| crystal | space group | system | theory | remark | result |
|---|---|---|---|---|---|
| zinc blende Ge0.5Si0.5 | - | Br_Ge, atoms exchanged with reservoirs of the pure elements | HSE06 | not checked against measurements | defect formation energy at the valence band maximum (q = +2) 2.76 eV |
| B-Ta2O5 | C2/c | Pt_i, optimal growth conditions for doping, Pt at 0 eV on a chemical-potential scale where the pure element is 0 | r2SCAN with HSE06 band edges | a lower state may be missing; not checked against measurements | defect formation energy at the valence band maximum (q = +3) -4.51 eV; defect formation energy at the valence band maximum (q = +2) -2.11 eV; defect formation energy at the valence band maximum (q = +1) 1.07 eV; defect formation energy at the valence band maximum (q = 0) 3.36 eV |
| C | Fd-3m | interstitial Mo, in the growth that favours it most, with chemical potentials relative to the elements of -0.43 eV for Mo | r2SCAN with HSE06 band edges | a lower state may be missing; not checked against measurements | defect formation energy at the valence band maximum (q = -2) 30.55 eV |
| ordered Hf0.5Zr0.5O2 | P-1 | P_i, ordered alloy, at the chemical-potential limit that minimizes the defect formation energy, μ_P = 0 eV referenced to the element | r2SCAN with HSE06 band edges | a lower state may be missing; not checked against measurements | defect formation energy at the valence band maximum (q = +3) -6.01 eV; defect formation energy at the valence band maximum (q = +1) 0.91 eV; defect formation energy at the valence band maximum (q = -1) 8.96 eV; defect formation energy at the valence band maximum (q = -2) 13.77 eV; defect formation energy at the valence band maximum (q = -3) 17.72 eV; E_form (EF at midgap) 2.06 eV |
| GaN | - | W_i, optimal growth conditions for doping, W at 0 eV on a chemical-potential scale where the pure element is 0 | r2SCAN with HSE06 band edges | a lower state may be missing; an unsure finite-size correction; not checked against measurements | defect formation energy at the valence band maximum (q = +6) 2.95 eV; defect formation energy at the valence band maximum (q = +5) 2.22 eV; defect formation energy at the valence band maximum (q = +4) 2.52 eV; defect formation energy at the valence band maximum (q = +3) 3.74 eV |
| AlN | - | Ru_Al, at the chemical-potential limit giving the lowest formation energy, Δμ(Ru) = 0 eV, Δμ(Al) = -2.23 eV (elemental references) | r2SCAN with HSE06 band edges | not checked against measurements | defect formation energy at the valence band maximum (q = +2) 0.58 eV; defect formation energy at the valence band maximum (q = +1) 1.66 eV; defect formation energy at the valence band maximum (q = 0) 4.60 eV; defect formation energy at the valence band maximum (q = -1) 8.26 eV; defect formation energy at the valence band maximum (q = -2) 12.66 eV; E_form (EF at midgap) 4.46 eV |
| 4H-SiC | P63mc | Sb on Si's site, on the 2b site with 4 C neighbours at a mean 1.89 Å, in the growth that favours it most, with chemical potentials relative to the elements of 0 eV for Sb and -0.59 eV for Si | r2SCAN with HSE06 band edges | not checked against measurements | defect formation energy at the valence band maximum (q = +1) 1.48 eV; E_form (EF at midgap) 3.05 eV |
| InAs | - | O_As, at the chemical-potential limit giving the lowest formation energy, Δμ(O) = -3.19 eV, Δμ(As) = -0.72 eV (elemental references) | r2SCAN+rVV10 with HSE06 band edges + a hydrogenic model with r2SCAN's band mass | not checked against measurements | defect formation energy at the valence band maximum (q = 0) 1.76 eV |
| Si | - | Ti_Si, at the chemical-potential limit giving the lowest formation energy, Δμ(Ti) = -1.66 eV, Δμ(Si) = 0 eV (elemental references) | r2SCAN with HSE06 band edges | the defect may not keep this charge in a larger cell; not checked against measurements | defect formation energy at the valence band maximum (q = +1) 4.02 eV |
| cubic In2O3 | - | Cu_i, optimal growth conditions for doping, Cu at 0 eV on a chemical-potential scale where the pure element is 0 | r2SCAN with HSE06 band edges | a lower state may be missing; an unsure finite-size correction; not checked against measurements | defect formation energy at the valence band maximum (q = +3) -1.89 eV |
| h-BN | P63/mmc | Er on B's site, with chemical potentials relative to the elements of 0 eV for Er and 0 eV for B | r2SCAN+rVV10 with HSE06 band edges | not converged with the cell's size; the guest's 4f shell is frozen; not checked against measurements | defect formation energy at the valence band maximum (q = 0) 3.26 eV; defect formation energy at the valence band maximum (q = -1) 8.35 eV; defect formation energy at the valence band maximum (q = -2) 14.32 eV; E_form (EF at midgap) 3.26 eV |
| tellurantimony (Sb2Te3) | - | Hf_Sb, at the chemical-potential limit giving the lowest formation energy, Δμ(Hf) = -2.5 eV, Δμ(Sb) = 0 eV (elemental references) | r2SCAN+rVV10 with HSE06 band edges | an unsure finite-size correction; not checked against measurements | defect formation energy at the valence band maximum (q = +1) 0.31 eV; E_form (EF at midgap) 0.53 eV |